Simulation summary

rev-vdW-DF2 gives an antiparallel bilayer of WSi2N4 on MoSi2N4 midway between AbBcBbA BaAcAaB and AbBcBbA CbBaBbC stacking (sites lettered from the bottom, anions in capitals, strained to a common lattice) (remark: not checked against measurements; sensitive to the choice of valence shells) an energy relative to AbBcBbA BaAcAaB stacking of 31.80 meV per unit cell and a distance from the top atomic plane of the lower layer to the bottom atomic plane of the upper layer of 3.087 Å.